ordered Hf0.5Zr0.5O2 in P2_1, lithium interstitial defect, chemically ordered alloy by r2SCAN with HSE06 band edges + a polaron self-interaction correction (remark: the carriers may be the host's own; a lower state may be missing; the host's gap may be too narrow; the carriers probably lie mostly on the host's atoms) → donor level (+/0) above Ev 4.85 eV, donor ionization energy (+/0) 0.86 eV
gallium arsenide in F-43m, interstitial F atom at the Ga-type core of a perfect 60-degree dislocation, Burgers vector 1/2⟨110⟩, line along ⟨110⟩, glide plane (111), core structure: glide set, with a 5/7 ring and a single period, one defect per 16.0 Å of line by r²SCAN (remark: this method missed its lab check in Si; includes the potential of a charged line, which depends on the cell) → dislocation binding energy of the defect with charge -1, positive if attractive 1.39 eV
splitting of surface-bound Si2H6 into 2 surface-bound SiH3 fragments on rhodium(211) with a pre-existing chlorine coverage of 5.6 atoms per nm², simulation cell of 1.07 nm² in the surface plane by optB88-vdW//rev-vdW-DF2 (remark: the same calculation in rev-vdW-DF2 missed its lab check on clean surfaces' barriers; an adsorbed state may be short-lived; the path may rise further; only an estimate, as no saddle converged) → transition-state energy relative to the separately adsorbed products 3.23 eV
SiH2(NEt2)2 adsorbed on fluorinated bixbyite In2O3(111), with 3.4 bridging F per nm², coverage 0.56 per nm², reacted: its Si on 1 O, rearranged, and in the adsorbate 1 Si-H bond opened and 1 N-H bond formed by rev-vdW-DF2//r2SCAN+rVV10 (remark: not checked against measurements; electrons probably enter the slab's conduction band, so it's sensitive to the cell and method; other products may be lower) → reactive chemisorption energy, gas-phase reference (negative = exothermic) -2.91 eV
rutile tin dioxide in P4_2/mnm, aluminum incorporated on the tin sublattice paired with aluminum incorporated on the tin sublattice, charge 0, spin 1, about C1 symmetry, nucleus: Al with 6 O at 1.84 to 2.12 Å, part of the defect, 2.12 Å from the atom with the most spin by r2SCAN on HSE06 geometries (remark: the sign means little, as η is near 1) → ²⁷Al CQ 3.79 MHz
overall reaction MoCl5(g) + 11/3 SiH3CH3(g) -> MoSi2(s) + 5/3 SiCl3CH3(g) + 9/2 H2(g) + 2 CH4(g) by r2SCAN+rVV10//rev-vdW-DF2 (remark: this method missed its lab check, putting depositions too far uphill) → electronic energy change of the reaction, ΔE -6.17 eV, ΔG_rxn (200 °C, each gas at 1 bar) -7.63 eV, ΔG_rxn (300 °C, each gas at 1 bar) -7.92 eV, ΔG_rxn (400 °C, each gas at 1 bar) -8.22 eV
MoO2Br2 + GeH4 → MoH(O)2Br + GeH3Br (gas-phase ligand exchange) by transition-state theory with Eckart tunneling on PBE0-D3(BJ)//ωB97X-D3(BJ) (remark: not checked against measurements) → log₁₀[k∞(100 °C)/(cm³ molec⁻¹ s⁻¹)] -29.4, log₁₀[k∞(200 °C)/(cm³ molec⁻¹ s⁻¹)] -26.0, log₁₀[k∞(300 °C)/(cm³ molec⁻¹ s⁻¹)] -23.7, log₁₀[k∞(400 °C)/(cm³ molec⁻¹ s⁻¹)] -22.1
the gas-phase ligand exchange MoF5 + BCl3 → MoClF4 + BCl2F by ωB97X-D3(BJ) → internuclear separation of the reacting Mo–F bond in the first reactant 1.81 Å, Mayer bond order of the reacting Mo-F bond in the first reactant 0.96, Hirshfeld partial charge on the Mo atom of the first reactant 1.08 e, second reactant's reacting B–Cl bond length 1.74 Å, B–Cl Mayer bond order in the second reactant (reacting bond) 1.33, boron partial charge in reactant 2 (Hirshfeld scheme) 0.16 e
amorphous In-Zn oxide (In:Zn = 1:3), O atom (bonded to 1 In and 3 Zn; 3.95 Å from the defect) at interstitial H (charge +1; as a hydroxyl; nearest metals Zn at 2.3 Å, Zn at 2.4 Å, In at 2.6 Å, In at 2.8 Å and In at 2.9 Å) by r²SCAN (remark: such values missed their lab check; a learned potential made the glass) → oxygen-17 quadrupolar coupling C_Q 2.01 MHz, asymmetry parameter η of the electric field gradient tensor 0.72
amorphous-phase HfF4, ligand transfer F* + AlH(CH3)2 → H* + AlF(CH3)2, which hands H to a top Hf atom (originally bonded to 6 F), lateral cell area of 1.39 nm² by r2SCAN+rVV10 (remark: not checked against measurements; one site of one small amorphous model) → energy of adsorption before the reaction step (negative if bound) -1.86 eV, E_rxn, isolated reactants to isolated products 0.42 eV, E(adsorbed products) − E(separated reactants) -1.49 eV, product desorption energy 1.92 eV
ClF3 on the bare Cu2O(111) surface, coverage 0.81 per nm², reacted: split into Cl (on Cu) and 3 × F (on Cu), 3 Cl-F bonds opened by r2SCAN+rVV10 (remark: the gap nearly closes, so it's sensitive to the cell and method; distant slab atoms move, so it may depend on the cell's size; the surface is metastable, as it has a lower form) → d_min(Cl_ads-Cu_surf) 2.15 Å, d_min(F_ads-Cu_surf) 1.79 Å
α-Al2O3 in R-3c, Cr on Al's site, charge -1, spin 2, about C1 symmetry by PBEsol on HSE06 geometries → summed spin population Σρ(Al) 0.06 electrons, summed spin population Σρ(Cr) 3.55 electrons, summed spin population Σρ(O) 0.40 electrons